Calculated properties

[HSE06+D3] GeH3Cl in Cmc2_1, external pressure of 1 GPa: calculated band-gap energy = 6.0 eV
[WC] Pb2Cd2SSe3 in Cm, external pressure of 3 GPa: calculated band-gap energy = 0.4 eV
[DD-RSH-CAM] NaAlO2 in P6_3/mmc: calculated band-gap energy = 4.8 eV
[HSE06] GeBiSbSe4 in Pm, ordered, space group Pm, 67% unlike pairs: calculated band-gap energy = 0.4 eV
[M06-SX] Cu2CrSe4 in P-42m: calculated band-gap energy = 1.0 eV
[M06-SX] InGa5Te3Se3 in Cm, under biaxial strain of -0.5% in the (001) plane: calculated band-gap energy = 1.8 eV
[r²SCAN] Ba4CoCuSi6 in Fmm2: calculated band-gap energy = 0.0 eV
[HISS] MgCdRh8Zn4Si2 in I4/mmm: calculated band-gap energy = 0.0 eV
[HSE06] In8N4P2SbAs in Cm: calculated band-gap energy = 0.0 eV
[LAK] BaPdBiO6 in P312: calculated band-gap energy = 0.0 eV
[mTASK] Pb2Mg2SSe3 in P4mm, at 3 GPa: calculated band-gap energy = 2.0 eV
[CAM-B3LYP] KInTe in Cmcm: calculated band-gap energy = 2.5 eV